Calculated properties

With PBEsol, we obtain for Rb₃TlLa₂In₂O₈ (space group C2/m) (remark: doubtful: the cell and its end members may not have kept one structure) an enthalpy of mixing ΔH_mix from the P2/m end members Rb₂LaInO₄ and Tl₂LaInO₄ of -0.717 meV per atom.